DFT results

α-cristobalite SiO2(101) with 4.9 single silanols per nm², reaction O-Sn(NMe2)3* + H2O2 → O-Sn(NMe2)2(OOH)* + HNMe2 (co-reactant's ligand exchange; following O-H* + Sn(NMe2)4 → O-Sn(NMe2)3* + HNMe2; the grafted Sn is bonded to one O of the surface), 1.63 nm² cell by RPBE//r²SCAN+rVV10 (remark: r2SCAN+rVV10 missed its lab check on barriers) => activation energy Ea measured from the adsorbed state 0.40 eV, E(TS) − E(separated reactants) 0.06 eV, reverse activation barrier Ea,r with respect to the adsorbed products 0.49 eV, overall activation energy (maximum energy increase from any state to any later state, including desorption) 0.40 eV
amorphous Si3N4 with 4.3 NH2 and 4.3 NH per nm², etch step (*N)3Si(NH2) + HF(g) + NH3(g) → (*N)3SiF + NH3(g) + NH3(g) (HF replacing NH2, with NH3 as the proton's relay), at the Si that starts bonded to N at 1.72, N at 1.75, N at 1.77 and N at 1.77 Å, whose 1.72 Å bond breaks, 1.16 nm² cell by rev-vdW-DF2//r²SCAN+rVV10 (remark: r2SCAN+rVV10 missed its lab check on barriers; its edge-sharing tetrahedra may be unusually reactive; one patch of a glass that a learned potential made; one site of one small amorphous model; the barrier may be largely the molecule's release from another site; the surface is metastable, as it has a lower form) => Ea (from the adsorbed state) 1.34 eV
otherwise H-covered Si(001)-2×1 with rebonded SB steps, reaction GeCl4(g) → GeCl3* + Cl* (dissociative adsorption) at the two atoms of the upper terrace's last dimer (bare Si and bare Si), 4.73 nm² cell by rev-vdW-DF2//r²SCAN+rVV10 (remark: r2SCAN+rVV10 missed its lab check on barriers) => Ea from the adsorbed state 0.13 eV, apparent barrier referenced to separated reactants -0.24 eV, reverse barrier 2.83 eV, overall kinetic barrier (largest cumulative energy climb between any state and a later one) 0.13 eV
Ge(111), with one H on each top Ge atom, etch step (*Ge)GeH(OH)2 + HCl(g) → *GeH + GeHCl(OH)2(g) (HCl breaking the last Ge-Ge back bond), 1.25 nm² cell by HSE06-D3(BJ)//r²SCAN+rVV10 (remark: r2SCAN+rVV10 missed its lab check on barriers) => Ea (from the adsorbed state) 1.56 eV, ΔE‡ measured from the separated reactants 1.16 eV, reverse activation barrier with respect to the adsorbed final state 1.48 eV
Ge monolayer on Si(001)-(2×1), bare except at the reaction site, reaction GeH3* → GeH2* + H* (decomposition of an adsorbed fragment; the group's H moves to a surface Ge atom that is three or more bonds from its site, and its Ge atom bonds to a surface Ge atom that is two bonds from its site) at the two atoms of one dimer (Ge-GeH3 and Ge-H), surface cell area 2.36 nm² by RPBE//r²SCAN+rVV10 (remark: r2SCAN+rVV10 missed its lab check on barriers; a state with two lone dangling bonds may have a lower, spin-polarized form) => Ea 1.14 eV, reverse barrier 0.73 eV